1. amorphous In-Ga oxide (In:Ga = 3:1), In atom (with a share of the trapped electrons; neighbours O at 2.05, 2.12 and 2.13 Å; nearest metal In at 2.84 Å; 2.87 Å from the defect) at interstitial H (charge -1; as a hydroxyl; nearest metals In at 2.6 Å, In at 2.7 Å, In at 2.8 Å, In at 2.9 Å and In at 3.1 Å): r²SCAN ΔSCF (remark: not checked against measurements; a learned potential made the glass; it may ionize in a larger cell; metals trap two of the electrons, and in HSE06 such forms are almost never as stable as charge +1; without the cell's charged background, about 0.2 eV higher per unit of positive charge) In 3d chemical shift in binding energy, referenced to the average of all In sites in the defect-free film -0.54 eV
2. reaction AlH3(N(CH3)3)* → AlH2(N(CH3)3)* + H* on Al/Ni-terminated NiAl(110) precovered with 1.2 acac per nm², 1.64 nm² cell, acac: acetylacetonate: harmonic transition-state theory on optB88-vdW//rev-vdW-DF2 (remark: the same calculation in rev-vdW-DF2 missed its lab check on clean surfaces' barriers; may be too fast, as any rise to the separated fragments isn't counted) log10 of the rate constant of the forward reaction in s⁻¹ at 200 °C 12.0, log10 of the rate constant of the forward reaction in s⁻¹ at 300 °C 12.2, log10 of the rate constant of the forward reaction in s⁻¹ at 400 °C 12.4, common logarithm of the reaction probability per surface collision from the gas phase at 300 °C, layer blocking not included 0.0
3. CH3CCHCCH2(ads) → CH2CCHCCH2(ads) + H(ads) on Al-terminated RuAl(100): harmonic transition-state theory on r²SCAN+rVV10//rev-vdW-DF2 (remark: the same calculation in rev-vdW-DF2 missed its lab check on barriers) log10 of the rate constant of the forward reaction in s⁻¹ at 200 °C -2.8, log10 of the rate constant of the forward reaction in s⁻¹ at 300 °C -0.3, log10 of the rate constant of the forward reaction in s⁻¹ at 400 °C 1.6, log10 of the reverse reaction rate per site in s⁻¹ at unit coverages and 300 °C 6.4
4. ZrSiO4 (space group I4_1/amd), Cu_i center: r²SCAN with HSE06 band edges (remark: a lower state may be missing; the carriers may be the host's own) ZPL (e⁻ capture at q = +2) 4.37 eV, reorganization energy for electron capture by the q = +2 defect 1.29 eV, average phonon energy for electron capture in charge state +2 67 meV, classical barrier for nonradiative electron capture in the +2 charge state 1.84 eV, spectral width of the emission at T = 300 K (e⁻ capture, initial q = +2) 0.75 eV
5. Ru (0001), bare, reaction HfI4 → HfI3* + I* at a full inhibitor layer of aniline (bound by aniline → C6H6N* + ½ H2; 1.9 per nm²), supercell area 1.57 nm², p_gas = 10 Pa: transition-state theory on rev-vdW-DF2//r²SCAN+rVV10 (remark: not checked against measurements; an unconfirmed saddle; the inhibitors move aside, over an unknown barrier; with estimated vibrations) lg(r_net / s⁻¹) per site, competing pathways excluded, T = 150 °C 4.0, lg(r_net / s⁻¹) per site, competing pathways excluded, T = 250 °C 3.9, lg(r_net / s⁻¹) per site, competing pathways excluded, T = 350 °C 3.9
6. bare (110)-oriented tungsten surface, surface W atom (bonded to 10 W, and to N and F of the adsorbate; 0.1 Å above the adsorbate-free surface's top heavy atom; one of 2 alike) beside reacted NF3 (split into N (on W) and 3 × F (on W)), adsorbed at a surface density of 0.88 × 10¹⁴ per cm²: r²SCAN+rVV10 (remark: other products may be lower) minimum W–W bond length 2.68 Å, maximum W–W bond length 3.29 Å, d(W–N_ads) 2.00 Å, d(W–F_ads) 2.31 Å
7. Ca-doped zinc-blende ZnO (8.33% of cations replaced), zero stress, one Zn44Ca4O48 special quasirandom structure (SQS): r²SCAN+rVV10 (remark: not checked against measurements) lattice parameter a 4.586 Å
8. (Y, W)-codoped t-ZrO2 (P42/nmc) with dopants on 12.5% and 6.25% of cation sites, respectively, zero stress, one Zr26Y4W2O64 special quasirandom structure (SQS): r²SCAN+rVV10 (remark: not checked against measurements; the tetragonal cell is distorted, and is tetragonal only on average) smallest of the three pseudocubic lattice parameters 5.107 Å, bpc (apc ≤ bpc ≤ cpc) 5.131 Å, max(apc, bpc, cpc) 5.228 Å
9. 1,3-cyclohexadiene adsorbed on Ni(111), chd: 1,3-cyclohexadiene: optB88-vdW//rev-vdW-DF2 (remark: the same calculation in rev-vdW-DF2 missed its lab check on binding energies) ΔG of adsorption at 200 °C and a pressure of 10 Pa, harmonic adsorbate model -0.41 eV, ΔG of adsorption at 300 °C and a pressure of 10 Pa, harmonic adsorbate model -0.13 eV, ΔG of adsorption at 400 °C and a pressure of 10 Pa, harmonic adsorbate model 0.14 eV
10. gas-phase ion-pair formation e⁻ + PtMe3 → PtMe2⁺ + CH3⁻ + e⁻: r²SCAN-D4//ωB97X-D3(BJ) (remark: not checked against measurements) thermodynamic threshold energy at 0 K 9.77 eV
11. Ru(0001) (bare) versus SiOCH, represented by methylated amorphous SiO2 with 2.8 Si–CH3 and 1.4 OH per nm², initial uptake of tricarbonyl(trimethylenemethane)ruthenium after the inhibitor 1,2,4-triazole (100 Pa; a full layer wherever it stays), p_precursor = 10 Pa: transition-state theory on rev-vdW-DF2//r²SCAN+rVV10 (no better than guessing on published processes) (remark: this method missed its lab check on sticking probabilities; first steps on ideal surfaces, not a film's selectivity; one patch of a glass that a learned potential made; the limits are for a further step that takes 1 s or no time; the slab may have a lower form; this approach missed its lab check on selectivity; uptake on Ru(0001) may be too high; uptake on SiOCH may be too low) lower limit of log10 r_uptake(Ru(0001)) − log10 r_uptake(SiOCH) at 250 °C -0.1, lower limit of log10 r_uptake(Ru(0001)) − log10 r_uptake(SiOCH) at 350 °C -1.4, upper bound of log_10(r_Ru(0001)/r_SiOCH), r = uptake rate, at 250 °C 2.3, upper bound of log_10(r_Ru(0001)/r_SiOCH), r = uptake rate, at 350 °C 4.2
12. process SeOF(g) + e⁻ → SeF(g) + O⁺(g) + 2e⁻: PBE0-D3(BJ)//ωB97X-D3(BJ) (remark: not checked against measurements) thermodynamic threshold energy at 0 K 18.18 eV